SnTe₃ (110) [P4/mmm, No. 123] (18.9 Å thick) was studied in r²SCAN (remark: doubtful), where its work function Φ equals 4.42 eV.
K₃H₂GeNO₃ [P1̄, No. 2] was studied in evGW0@r²SCAN, where its calculated maximum bandgap in the neighbourhood of the Fermi energy equals 5.860 eV and its calculated HOMO-LUMO energy gap ΔEHL equals 5.860 eV.
Liᵢ⁰ in Cu₂MnSiSe₄ [I4̄2m, No. 121] (32-atom cell, chemical potentials of the pure elements) was studied in r²SCAN, where its formation energy E_f equals -0.01 eV.
Co2Al5 [P63/mmc] was studied in vdW-DF-C09, where its density of states within about 0.4 eV of the Fermi energy equals 0.280 states/eV per atom.
Within PBEsol, HgSb₂ (110) [I4₁/amd, No. 141] (10.3 Å thick) (remark: doubtful) is found to have a density of states within about 0.2 eV of the Fermi energy of 0.477 states/eV per atom.
Within HSE06, Ba2AuN2 [C2/c] (remark: doubtful: it includes the strain energy of another functional's geometry) is found to have a formation energy per atom of -0.49 eV per atom.
Within PBEsol, Co3NiCu6 [C2] is found to have an atomic volume of 10.9 A^3/atom.
Within TM, Li_Pd in Nb₂Mn₃Pd [P6₃/mmc, No. 194] (1 in every 6 substituted) (remark: doubtful: the average over energy may be far from the value at the Fermi level itself, and can even change the other way) is found to have a density of states within about 0.4 eV of the Fermi energy of 0.949 states/eV per atom.
Within PBEsol, TlCoBiCl₆ (112̄0) [P312, No. 149] (10.0 Å thick) is found to have a maximum spin magnetic moment on a single atom of 2.450 μ_B.
Within LDA, Y₃GeC (100) [Cmcm, No. 63] (7.4 Å thick) is found to have a density of states within about 0.4 eV of the Fermi energy of 0.610 states/eV per atom.
Within r²SCAN+SOC, Mg₄Pt₂PdAu (101̄0) [R3̄m, No. 166] (3.9 Å thick) is found to have a calculated E_gap of 0.00 eV.
Within HISS, a sheet of HfZrS₂Se₂ [Pm, No. 6] (1L) (remark: doubtful) is found to have an ionization energy of 6.74 eV.
Within PBEsol, HfZn₈ [I4/mmm, No. 139] is found to have an atomic volume of 14.7 A^3/atom.
Y₄ZnGa₃ (100) [Imm2, No. 44] (7.9 Å thick) was studied in BEEF-vdW, where its density of states within about 0.2 eV of the Fermi energy equals 0.896 states/eV per atom.
Within r²SCAN, VIrCoAl [F-43m] is found to have a density of states within about 0.4 eV of the Fermi energy of 0.388 states/eV per atom and a maximum spin magnetic moment on a single atom of 1.582 μ_B.
Within SevenNet-0 (machine-learned potential), Cᵢ⁰ in Nb₂Mo₄IrAl [Pm, No. 6] (32-atom cell, chemical potentials of the pure elements) is found to have a formation energy E_f of 1.12 eV.